Simulation summary

HSE06 on r2SCAN geometries gives an O atom (bonded to 2 In and 2 Zn; 3.54 Å from the defect) at interstitial H (charge +1; as a hydroxyl; nearest metals Ga at 2.4 Å, Zn at 2.5 Å, Zn at 2.6 Å, Zn at 2.8 Å and Ga at 2.9 Å) in amorphous In-Ga-Zn-O (In:Ga:Zn = 1:1:2) (remark: such values missed their lab check; a learned potential made the glass) a C_Q (e²qQ/h) of ¹⁷O of 4.27 MHz.